First-principles data

According to DFT (r2SCAN), O diffusion along the fcc Al Σ3[1-10](112) STGB (remark: this method missed its lab check) has an E_segr vs the solute in its ground-state site in bulk Al (<0 = bound) of -0.23 eV.